Calculated properties

crystal; symmetry; case; functional; remark; result; experiment
monoclinic N3 Si1 Y1 Zn1; No. 9; -; r²SCAN; -; formation energy per atom -1.26 eV/atom; -
trigonal C1 N2 Nb2 W1; No. 156; neutral v_C, 24-atom host supercell; r²SCAN; -; density of states N(E) averaged over approximately E_F ± 0.4 eV 0.320 states/eV per atom; -
trigonal ordered InTe0.5Se0.25S0.25; No. 156; neutral v_Te (site 1 of 2), 32-atom supercell, referenced to the pure elements; vdW-DF-cx; doubtful: it includes the strain energy of another functional's geometry; formation energy E_f 1.70 eV; -
trigonal Al2 C4 Ti3 W3; No. 164; -; PBE; -; density of states N(E) averaged over approximately E_F ± 0.4 eV 0.357 states/eV per atom; -
orthorhombic Co1 Fe2; No. 69; (010) slab, film 6.0 angstroms in thickness; EAM (force field); -; surface formation energy 1.67 J/m²; -
GaAl2PAs2; Imm2; -; PBE+SOC; -; calculated E_g 1.44 eV; -
Cs3RbBa4I12; Pm; -; PBEsol; -; formation energy per atom -1.91 eV/atom; -
trigonal N6 Nb1 Ti5; No. 164; -; PET-OMat-S (machine-learned potential); -; "elastic constant C44 171.0 GPa; isotropic Poisson ratio (VRH) 0.277"; -
monoclinic Ga2O3; -; (100) slab, film 6.0 angstroms in thickness; revPBE; -; calculated direct band gap 2.357 eV; bulk Ga2O3 (β, C2/m): smallest direct gap = 4.9 eV (ARPES)
orthorhombic F4 I1 K1; No. 69; Te_I, site fraction 1/4; r²SCAN; -; "lattice parameter along the a axis 8.762 Å; unit cell dimension b 8.940 Å; per-atom volume change ΔV/V_0 -0.406 %"; -
orthorhombic K2 O2 Pd1; No. 71; -; PBEsol; -; V/N 16.8 Å³/atom; -
CdI2-type MgI2; -; -; GW (G0W0 from PBEsol); -; calculated E_g 5.16 eV; -
tetragonal Ir1 O2; No. 136; neutral v_O, 24-atom host supercell; PBEsol; -; density of states N(E) averaged over approximately E_F ± 0.4 eV 0.478 states/eV per atom; -
monoclinic ordered Hf0.5Ti0.5TaSi4; No. 6; neutral Ta_Si (site 3 of 8), 24-atom supercell, referenced to the pure elements; PBEsol; doubtful: it includes the strain energy of another functional's geometry; formation energy E_f 1.63 eV; -
trigonal ordered W0.5Mo0.5Se1.5Te0.5; No. 156; neutral v_Se (site 1 of 3), 24-atom host supercell; r2SCAN+rVV10; -; "mean radial displacement of the defect's first coordination shell (positive outward) -0.033 Å; displacement d_max of the most displaced host atom 0.038 Å"; -
orthorhombic C1 N1 Ti2; No. 59; (001) slab, film 6.0 angstroms in thickness; r²SCAN; doubtful: it includes the strain energy of another functional's geometry; surface formation energy 4.02 J/m²; -